Computed values

(11$\bar{2}$0) rhombohedral AlGa$_{4}$As$_{3}$Sb$_{2}$ surface [R3m], 8.3 Å slab / HSE06 hybrid DFT / ionization potential: 5.23 eV
orthorhombic SnAu$_{2}$BaS$_{4}$ [I222] / HSE06 hybrid DFT / volume: 27.2 Å³ per atom
Zr4Al [I4/m], (110) surface, 9.9 Å film / HSE06 hybrid DFT / work function: 3.31 eV
cubic Rh$_{3}$CaO$_{4}$ [Pm$\bar{3}$n], nitrogen dopant on an oxygen site (NO), site fraction 1/16 / HSEsol / density of states within about 0.4 eV of the Fermi level: 0.369 states/eV per atom
HfO2 [Pca21] / N12-SX / computed widest gap near the Fermi level: 6.286 eV / computed gap between filled and empty levels: 6.286 eV [observed: HfO2 (monoclinic, P21/c): band gap = 5.8 eV]
tetragonal Pd$_{4}$La$_{2}$As$_{3}$Te [P$\bar{4}$m2], neutral arsenic on the palladium site (AsPd) (site 3 of 3), 30 atoms per supercell, pure elements as reference / PET-OMat-S (machine-learned potential) / defect formation energy: 1.45 eV
(100) tetragonal CuAgMg surface [P4/nmm], 7.6 Å slab / DFT-LDA / density of states within about 0.2 eV of the Fermi level: 0.341 states/eV per atom
beta-ZnP$_{2}$, lead dopant on a phosphorus site (PbP) (site 3 of 4), site fraction 1/16 / r2SCAN meta-GGA / computed widest gap near the Fermi level: 0.401 eV / computed gap between filled and empty levels: 0.000 eV [observed: undoped ZnP2 (black modification (type 2), P21/c): band gap = 1.6 eV (single crystal, 2 K, from D exciton series, E perpendicular to c)]
tetragonal Ag$_{3}$PdSc$_{4}$ [P4/mmm], neutral vacant scandium site (VSc) (8-fold site), 32-site supercell / r2SCAN meta-GGA / mean outward shift of the defect site's first shell of neighbours: -0.085 Å / largest shift of a host atom: 0.160 Å
(100) tetragonal Al$_{2}$BaTe$_{4}$ surface [P4/nbm], 16.9 Å slab / r2SCAN meta-GGA / electron affinity: 3.56 eV
orthorhombic AlGa$_{4}$In$_{2}$Sb$_{7}$ [Imm2], neutral interstitial hydrogen atom (H$_{i}$), 28 atoms per supercell, pure elements as reference / PET-OMat-S (machine-learned potential) / defect formation energy: 0.97 eV
orthorhombic CaGeO$_{3}$ perovskite, arsenic dopant on an oxygen site (AsO) (5-fold site), site fraction 1/24 / DFT (PBEsol) / net spin moment of the cell: 1 μB / largest spin moment on one atom: 0.343 μB